DFT results

Within transition-state theory on optB88-vdW//r2SCAN+rVV10, bis(N,N'-diisopropylacetamidinato)cobalt adsorbed on a full inhibitor layer of (dimethylamino)trimethylsilane (bound by SiMe3(NMe2) + H* → SiC3H9* + C2H7N; 0.7 per nm²) on SiOCH, modeled as methylated amorphous SiO2 with 2.8 Si-CH3 and 1.4 OH per nm² (simulation cell cross-section 1.45 nm²) (remark: not checked against measurements; one patch of a glass that a learned potential made; the slab may have a lower form; with estimated vibrations) is found to have a log10 of the rate constant for non-dissociative desorption in s⁻¹ at 150 °C of 6.7, a log10 of the rate constant for non-dissociative desorption in s⁻¹ at 250 °C of 9.3 and a log10 of the rate constant for non-dissociative desorption in s⁻¹ at 350 °C of 11.0.
Within transition-state theory on rev-vdW-DF2//r2SCAN+rVV10, the reaction Ru(C6H6)(chd·H)* + H2 → Ru(chd·H)(H2)* + C6H6 (with the co-reactant's H-H bond parted) on a-HfO2 (6.7 OH/nm²) bearing O-Ru(C6H6)(chd·H)* formed by O-H* + Ru(C6H6)(chd) → O-Ru(C6H6)(chd·H)* (1.19 nm² surface unit cell, gas-phase pressure of 10 Pa) (remark: not checked against measurements; a lower path may exist; a structure isn't fully relaxed; one patch of a glass that a learned potential made; the saddle may be that of another motion; with estimated vibrations) is found to have a log k (base 10, k in s⁻¹) for the surface reaction from the adsorbed state at 250 °C of -2.5.
Bis(hexafluoroacetylacetonato)copper adsorbed on a full inhibitor layer of butanethiol (bound by BuSH → C4H9S* + ½ H2; 6.1 per nm²), less one molecule per cell, on bare Cu(111) surface (simulation cell cross-section 1.48 nm²) was studied in transition-state theory on optB88-vdW//r2SCAN+rVV10 (remark: not checked against measurements; the adsorbed precursor is ionized, so this holds only at about one per cell; with estimated vibrations), where its E_a(molecular desorption, 250 °C) in the Arrhenius rate law equals 1.45 eV, its log10 of the rate constant for non-dissociative desorption in s⁻¹ at 150 °C equals 1.5, its log10 of the rate constant for non-dissociative desorption in s⁻¹ at 250 °C equals 4.8 and its log10 of the rate constant for non-dissociative desorption in s⁻¹ at 350 °C equals 7.1.
MoCl5 adsorbed on a full inhibitor layer of octylphosphonic acid (bound by OctPO3H2 → PC8H18O3* + ½ H2; 5.0 per nm²) on TiN(100) (clean surface) (simulation cell cross-section 1.78 nm²) was studied in optB88-vdW//r2SCAN+rVV10 (remark: not checked against measurements; the adsorbed precursor is ionized, so this holds only at about one per cell), where its molecular adsorption energy (negative if bound) equals -1.12 eV.
Within transition-state theory on rev-vdW-DF2//r2SCAN+rVV10, the reaction Hf(NMe2)4 → Hf(NMe2)3* + NMe2* (Hf(NMe2)4 = tetrakis(dimethylamido)hafnium) at a full inhibitor layer of (dimethylamino)dimethyl(3,3,3-trifluoropropyl)silane (bound by SiMe2(C2H4CF3)(NMe2) → SiC6H13NF3* + CH3*; 1.3 per nm²) on bare W(110) surface (1.48 nm² surface unit cell, gas-phase pressure of 10 Pa) (remark: not checked against measurements; an unconfirmed saddle; the inhibitors move aside, over an unknown barrier; the product can fall back, so it assumes a further step that takes 1 s; with estimated vibrations) is found to have a base-10 logarithm of the per-site net rate in s⁻¹ at 150 °C, assuming no competing reactions of -14.3, a base-10 logarithm of the per-site net rate in s⁻¹ at 250 °C, assuming no competing reactions of -15.3 and a base-10 logarithm of the per-site net rate in s⁻¹ at 350 °C, assuming no competing reactions of -16.0.
Within RPBE//r2SCAN+rVV10, the reaction C2H5S2* → C2H4 + HS* + S* at a full inhibitor layer of 1,2-ethanedithiol (bound by ethanedithiol → C2H5S2* + ½ H2; 3.2 per nm²) on bare Ru(0001) (1.57 nm² cell) (remark: r2SCAN+rVV10 missed its lab check on layers' densities and losses; other bonds change too; the products may lie far above their lowest places) is found to have a ΔE_r (products adsorbed on the surface) of -1.85 eV.
The reaction O-H* + InMe3 → O-InMe2* + CH4 (InMe3 = trimethylindium) at a full inhibitor layer of aniline (bound by aniline + OH* → C6H6N* + H2O; 4.5 per nm²), less one molecule per cell, on a-Al2O3 slab with 7.2 surface OH per nm² (1.11 nm² surface unit cell, gas-phase pressure of 10 Pa) was studied in transition-state theory on HSE06-D3(BJ)//r2SCAN+rVV10 (remark: not checked against measurements; one patch of a glass that a learned potential made; the slab has a lower form; with estimated vibrations), where its activation energy of the reaction from the adsorbed state, from the local Arrhenius slope at 250 °C equals 1.36 eV, its log k (base 10, k in s⁻¹) for the surface reaction from the adsorbed state at 250 °C equals 0.1, its decadic logarithm of the reverse reaction rate constant, k in s⁻¹, at 250 °C equals -3.7 and its log10 of the reactive sticking probability at 250 °C equals -9.8.